Simulation summary

* fluorinated monoclinic HfO2(-111), with 18.3 F per nm², reaction Hf(PEt3)* + 4 F* → Hf vacancy + HfF4(PEt3)(g) at a top Hf atom (originally bonded to 6 F; already out on the surface, 6.3 Å from its lattice site), in a rebuilt form of the surface, 1.31 nm² cell: rev-vdW-DF2//r2SCAN+rVV10 (remark: not checked against measurements; the surface has many rebuilt forms, and lower ones may exist; the surface is metastable, as it has a lower form) desorption energy of the volatile etch product 2.83 eV
* alpha-AlF3(11-20), reaction Al(C2H5)* + 2 F* → Al vacancy + AlF2(C2H5)(g) at a top Al atom (originally bonded to 5 F), 1.39 nm² surface cell: ωB97M-V//r2SCAN+rVV10 (remark: not checked against measurements) desorption energy of the volatile etch product 4.07 eV